Computed values

amorphous In-Ga-Zn-O (In:Ga:Zn = 2:1:1), Ga atom (neighbours O at 1.84, 1.85, 1.86, 2.08 and 2.11 Å; nearest metal Zn at 2.87 Å; 2.54 Å from the defect) at interstitial H (charge +1; as a hydroxyl; nearest metals Zn at 2.5 Å, Ga at 2.5 Å, In at 2.6 Å, Ga at 2.7 Å and In at 2.8 Å) by r2SCAN (remark: not checked against measurements; a learned potential made the glass; without the cell's charged background, about 0.2 eV higher per unit of positive charge; with the core hole its sign may differ) → initial-state ΔBE(Ga 1s) vs. the Ga mean in the defect-free film 0.18 eV, Ga 1s binding energy shift in the initial-state approximation, relative to the same atom without the defect 0.34 eV
amorphous In-Ga-Zn-O (In:Ga:Zn = 1:1:2), Ga atom (bonded to 4 O; 3.14 Å from the defect) at an O vacancy (charge +2; the missing O was bonded to 1 Ga and 2 Zn; nearest metals Zn at 1.9 Å, Zn at 2.1 Å, Ga at 2.6 Å, Ga at 3.1 Å and Zn at 3.2 Å) by r2SCAN (remark: not checked against measurements; a learned potential made the glass; without the cell's charged background, about 0.2 eV higher per unit of positive charge; with the core hole its sign may differ) → initial-state ΔBE(Ga 1s) vs. the Ga mean in the defect-free film 0.14 eV, Ga 1s binding energy shift in the initial-state approximation, relative to the same atom without the defect 0.22 eV